Simulation summary

Measurements on Al0.5In0.5N (alloy, wurtzite, P63mc) find an optical gap of 2.56 eV (film, sputtered on sapphire, degenerate n-type 10^20-10^21 cm-3, Burstein-Moss shifted). Within GGA-PBE, InAlN2 (No. 31) (under an applied pressure of 3 GPa) is found to have a calculated band gap of 1.05 eV.
Within HSE06@PBE, ZrSn2N4 (No. 6) is found to have a calculated band gap of 1.71 eV.
HfZr2TiO8 (No. 21) ((001)-plane biaxial strain: -2%) was studied in GGA-PBEsol, where its calculated band gap equals 2.96 eV.
Within HSE, Sn2ZrS5Se (No. 156) (in the unit cell of Sn2PtS5Se) is found to have a calculated band gap of 1.23 eV.
Within revTPSS, BaMgOS (R3m) (on the lattice of SrMgOS) is found to have a calculated band gap of 2.07 eV.
Within mBJ, MgZn4S4Se (No. 160) is found to have a calculated band gap of 3.16 eV.
GeF2 (No. 19) was studied in rVV10, where its calculated band gap equals 3.99 eV.
Within GGA-PBE, W2Mo3 (R-3m) is found to have a calculated band gap of 0.00 eV.